PBEsol at r²SCAN's lattice predicts that B(Si)-Li(i) in Si (C3v-symmetric defect, net charge 0) has an average B–Si bond length (4 bonds of the defect B, 64-site supercell, single k-point) of 2.116 Å and a d(Li–B) at the defect (64-atom host supercell, 1 k-point) of 2.221 Å.